Computed values

DFT-r2SCAN run on K5Na3Mo4O16 [No. 1] finished: E_form = -2.26 eV atom⁻¹
DFT-r2SCAN run on BaMn3O6 [C2/m] finished: E_form = -2.30 eV atom⁻¹
r2SCAN+U run on CaV0.25Ti0.75O3 [Pnma], random alloy finished: E_form = -3.32 eV atom⁻¹
DFT-r2SCAN run on NiCu7 [No. 225] finished: E_form = 0.01 eV atom⁻¹
r2SCAN+rVV10 run on Pb(BF4)Br [No. 12] finished: E_form = -2.55 eV atom⁻¹
r2SCAN+rVV10 run on CdxFe1−xSe (x = 0.75) [No. 186], substitutionally disordered alloy finished: E_form = -0.59 eV atom⁻¹
DFT-r2SCAN run on Ni3Pt0.5Al0.5 [No. 221], substitutionally disordered alloy finished: E_form = -0.22 eV atom⁻¹
DFT-r2SCAN run on BexZn1−xSiN2 (x = 0.875) [No. 33], substitutionally disordered alloy finished: E_form = -1.32 eV atom⁻¹
r2SCAN+rVV10 run on La2BiN [No. 129] finished: E_form = -1.52 eV atom⁻¹
r2SCAN+rVV10 run on PaHS2 [No. 160] finished: E_form = -1.44 eV atom⁻¹
r2SCAN+rVV10 run on Ra(PF6)2 [No. 1] finished: E_form = -3.17 eV atom⁻¹
DFT-r2SCAN run on ZrIrxMn1−xGe (x = 0.75) [No. 62], substitutionally disordered alloy finished: E_form = -0.90 eV atom⁻¹
DFT-r2SCAN run on RuSi1−xScx (x = 0.5) [No. 221], substitutionally disordered alloy finished: E_form = -0.70 eV atom⁻¹
r2SCAN+rVV10 run on Cu2HgGeTe3S [No. 8] finished: E_form = -0.17 eV atom⁻¹
r2SCAN+rVV10 run on CdxMg1−xGeAs2 (x = 0.125) [No. 122], substitutionally disordered alloy finished: E_form = -0.32 eV atom⁻¹
DFT-r2SCAN run on Sr6HfO8 [No. 225] finished: E_form = -3.18 eV atom⁻¹
DFT-r2SCAN run on LaYxPd1−xO3 (x = 0.25) [No. 62], substitutionally disordered alloy finished: E_form = -2.54 eV atom⁻¹
DFT-r2SCAN run on ZrxCe1−xO2 (x = 0.75) [No. 14], substitutionally disordered alloy finished: E_form = -3.68 eV atom⁻¹
DFT-r2SCAN run on Cu2NiMn3O8 [No. 166] finished: E_form = -1.61 eV atom⁻¹
DFT-r2SCAN run on Ca0.5Sr3.5IrO6 [No. 167], substitutionally disordered alloy finished: E_form = -2.52 eV atom⁻¹
r2SCAN+rVV10 run on PdPoBr2 [No. 11] finished: E_form = -0.45 eV atom⁻¹
r2SCAN+rVV10 run on BiAlO3 [No. 148] finished: E_form = -2.31 eV atom⁻¹
r2SCAN+rVV10 run on Cu2PuBr8 [No. 12] finished: E_form = -0.85 eV atom⁻¹
r2SCAN+rVV10 run on CdSe0.625Te0.375 [P63mc], random alloy finished: E_form = -0.64 eV atom⁻¹